WN (P3m1) | DFT-PBE | N(E) within ~0.4 eV of EF 0.660 states/eV per atom
L10 NiFe (P4/mmm), neutral Oᵢ, 32 atoms per supercell | DFT-PBEsol | N(E) within ~0.4 eV of EF 0.845 states/eV per atom | electron spin polarization in an energy window around EF -26.69 % | largest local spin magnetic moment μ_spin 2.573 μB
barium hafnium lead oxide (Ba₃HfPb₂O₉) (P4/mmm), neutral Va_O (site 4 of 4), 30 atoms per supercell | DFT-r2SCAN (remark: doubtful: the average over energy may be far from the value at the Fermi level itself, and can even change the other way) | N(E) within ~0.4 eV of EF 0.054 states/eV per atom
Sb₄As₃Br₃ (P1̄), neutral Va_Sb (site 2 of 2), 40 atoms per supercell | rev-vdW-DF2 | N(E) within ~0.4 eV of EF 0.206 states/eV per atom
GaB₆As (C2) | DFT-r2SCAN | N(E) within ~0.4 eV of EF 0.123 states/eV per atom
tantalum vanadium oxide (TaV₃O₈) (C2/m) | DFT-PBE | N(E) within ~0.4 eV of EF 0.525 states/eV per atom | electron spin polarization in an energy window around EF 97.39 % | largest local spin magnetic moment μ_spin 1.360 μB
intermetallic Mg₂ZnIn (Imm2) | DFT-PBEsol | N(E) within ~0.4 eV of EF 0.356 states/eV per atom
MgTi2O4 (I41/amd) | DFT-r2SCAN | N(E) within ~0.4 eV of EF 0.581 states/eV per atom
Mo (Im3̄m) | DFT-PBEsol | N(E) within ~0.4 eV of EF 0.641 states/eV per atom
Ta2NbN3 (Amm2) | DFT-r2SCAN | N(E) within ~0.4 eV of EF 0.065 states/eV per atom
pyrite-type CoSe₂, Cl_Se, doped with 12.5% chlorine | DFT-PBEsol | N(E) within ~0.4 eV of EF 0.702 states/eV per atom | electron spin polarization in an energy window around EF 0.39 % | M_tot per cell 2.094 μB | largest local spin magnetic moment μ_spin 0.521 μB
intermetallic NiCuAl₂ (P4/mmm), Ag_Cu, doped with 12.5% silver | DFT-r2SCAN | N(E) within ~0.4 eV of EF 0.226 states/eV per atom
TaSeS, sheet | DFT (LDA) (remark: doubtful) | N(E) within ~0.4 eV of EF 0.615 states/eV per atom
bcc Fe | DFT-PBEsol | N(E) within ~0.4 eV of EF 0.928 states/eV per atom | electron spin polarization in an energy window around EF 34.27 % | largest local spin magnetic moment μ_spin 2.088 μB [measured: ordered moment 2.18 μB (for Fe, spin moment, 3d plus 4s, neutron diffraction)]
B2 CoFe (Pm3̄m), Ga_Fe, 1 of 16 replaced | DFT-r2SCAN | N(E) within ~0.4 eV of EF 0.327 states/eV per atom | electron spin polarization in an energy window around EF -18.21 % | M_tot per cell 72.5 μB | largest local spin magnetic moment μ_spin 3.060 μB
iron nickel phosphide (Fe₃NiP₂) (Pmn2₁) | DFT-r2SCAN | N(E) within ~0.4 eV of EF 0.445 states/eV per atom | electron spin polarization in an energy window around EF -27.97 % | largest local spin magnetic moment μ_spin 2.006 μB